Simulation summary

Crystal & Space group & Case & Functional & Remark & Result \\
\hline
Mg3Cd & Pm-3m & on the lattice of Mg3Tm & r2SCAN+rVV10 & - & density of states N(E) averaged over approximately EF ± 0.2 eV 0.448 states/eV per atom; average Fermi velocity 11.00 10⁵ m/s; Voigt–Reuss–Hill shear modulus 9.70 GPa; polycrystalline Young's modulus (Hill) 24.87 GPa; elastic constant C11 29.08 GPa; elastic constant C12 14.01 GPa \\
Pb6HgZnTe8 & P2/m & - & DFT (PBEsol) & - & calculated energy band gap 0.39 eV \\
NaRb3H4 & Pmmm & Pmmm order & r2SCAN meta-GGA & - & a-axis length 3.985 Å; cell length b 5.814 Å; c lattice constant 8.225 Å; crystal density 2.470 g cm⁻³; ⟨dNN⟩ 2.771 Å \\
Li4AgF5 & R-3m & - & DFT (PBE) & - & atomic volume 9.6 A^3/atom \\
Sc2GaAlN4 & Imm2 & +1% uniaxial strain along [010] & DFT (PBEsol) & doubtful & me* 0.27 mₑ \\
cubic double perovskite ScPb2TaO6 & - & - & rSCAN & doubtful: it includes the strain energy of another functional's geometry & formation energy per atom -2.62 eV/atom \\
MgZnO2 & P3m1 & - & optB88-vdW & - & formation energy per atom -2.45 eV/atom \\
rock-salt barium selenide & Fm-3m & - & DFT (PBEsol) & - & Poisson's ratio (Hill) 0.262; polycrystalline longitudinal sound velocity 3.718 km/s; vt (polycrystal) 2.111 km/s; θD^el 213.4 K \\
TiSi2O6 & C222 & -1.5% biaxial strain in the (100) plane & rigid-ion Morse (force field) & - & E(ε) − E(0) 3.756 meV atom⁻¹; average in-plane normal stress (+ tensile, − compressive) -2.582 GPa \\
Hf3SnO8 & Pmm2 & - & DFT (PBEsol) & - & calculated smallest valence-to-conduction band gap at the same k-point 2.523 eV \\
Li2CdSiS4 & I-4 & - & DFT (PBE) & - & me* 0.36 mₑ \\
TiTaAl2 & I4/mmm & - & PET-OMat-S (machine-learned potential) & without LO-TO splitting & maximum zone-center phonon frequency (no LO-TO splitting) 306 cm-1 \\